Computed values

diffusion Monte Carlo on cohesion (with LDA's fixed nodes, against r²SCAN) run on cubic F₆K₂Si [Fm-3m] finished: diffusion Monte Carlo correction to the cohesive energy = 0.03 eV/atom